Simulation summary

Compound  Space group  Case  observed  Functional  Result
Ti-Ir-Rh-In compound TiIrRhIn  I$\bar{4}$m2, No. 119  -  -  r²SCAN  a 4.217 Å; c-axis lattice parameter 7.010 Å
HfFe4Al8  I4/mmm  -  -  r²SCAN  a 8.569 Å; c-axis lattice parameter 4.942 Å
KPtO6I  P312  S substituting for O, 1 in 18  -  HSE06  a 5.196 Å; c-axis lattice parameter 6.188 Å; mean dopant-site bond length (CN = 2) 2.315 Å; volume change per atom 3.415 %
cubic BP  -  indium incorporated on the boron sublattice ($\mathrm{In_{B}}$), 1 in 27  -  r²SCAN  a 4.593 Å; mean dopant-site bond length (CN = 4) 2.308 Å; volume change per atom 3.775 %
V-Al compound VAl$_{12}$  Im$\bar{3}$, No. 204  mercury incorporated on the aluminum sublattice ($\mathrm{Hg_{Al}}$), 1 in 24  -  r²SCAN  a 7.558 Å; mean dopant-site bond length (CN = 11) 2.880 Å; volume change per atom 1.299 %
Nb$_{3}$B$_{2}$ (niobium boride)  P4/mbm, No. 127  -  a = 6.185, c = 3.28 Å (tetragonal), density = 8 g/cm³ (X-ray)  r²SCAN  a 6.206 Å; c-axis lattice parameter 3.295 Å; density 7.861 g/cc; mean NN distance 2.228 Å; average distance from Nb to its 6 nearest neighbors 2.525 Å
Ca-Ga-Sn compound CaGa$_{2}$Sn  Pnma, No. 62  -  -  r²SCAN  a 7.271 Å; lattice constant b 4.595 Å; c-axis lattice parameter 11.31 Å; density 5.244 g/cc; mean NN distance 2.704 Å; shortest interatomic distance 2.461 Å
SnTiNb2S8  Cm  -  -  r2SCAN+D3(BJ)  a 13.05 Å; lattice constant b 3.450 Å; c-axis lattice parameter 12.13 Å; density 4.171 g/cc; mean NN distance 2.456 Å; conventional unit-cell parameter β 117.5 deg